Calculated properties

C3Si5 [I-42m] / HISS / highest zone-centre vibration of the computed cell 777.3 cm⁻¹
tetragonal ordered In₀.₂₅Ga₀.₇₅N [P4̄m2, no. 115], uniaxial strain ∥ [100]: +1.5% / r²SCAN / lattice constant c 9.230 Å / density 6.319 g/cm³ / mean distance to the nearest neighbour 1.987 Å / shortest distance from N to its first shell of neighbours 1.962 Å / longest distance from N to its first shell of neighbours 2.139 Å / mean transverse strain -0.406 %
monoclinic BaSI [C2/m, no. 12] / GW (G0W0@PBEsol) / computed band gap 3.13 eV
orthorhombic SnHf₂ [Cmmm, no. 65] / AM05 (remark: doubtful: it includes the strain energy of another functional's geometry) / formation energy -0.37 eV per atom
orthorhombic Al₂Co [Cmcm, no. 63] / BEEF-vdW / volume 13.0 Å³ per atom
trigonal HgCd₅Te₆ [P31m, no. 157] / r2SCAN+D3(BJ)-ATM / electron effective mass 0.08 electron masses
rhombohedral BaAs₂B₂O₇ [R32, no. 155] / r²SCAN / volume 12.8 Å³ per atom
hexagonal MnFrCl₃ [P6₃/mmc, no. 194] / r²SCAN (remark: not the ground state) / largest spin moment on one atom 4.559 μB